ordered Ge₀.₅Si₀.₅O₂ (Pmn2₁), N(O) center (next to 1 Ge and 2 Si), 12.5% N
functional: LDA
M_tot per cell: 0.997 μB
largest atomic spin magnetic moment: 0.298 μB

Co3S4 (I41/amd), Fe substituting for Co (6-fold site), 1 in 12
functional: r²SCAN
M_tot per cell: 12.78 μB
largest atomic spin magnetic moment: 2.148 μB

Ga₄TeSe₂S (P3m1), Br(S) center, 1 in 4
functional: PBE+D3
remark: doubtful
M_tot per cell: 0.444 μB
largest atomic spin magnetic moment: 0.090 μB

CuPt-ordered GaP₀.₅As₀.₅, Vac(P) (q = 0) center, 28-atom cell
functional: PBEsol
remark: doubtful: the moment doesn't fit the electron count, so bands are partly filled on this k-mesh
M_tot per cell: 0.676 μB
largest atomic spin magnetic moment: 0.049 μB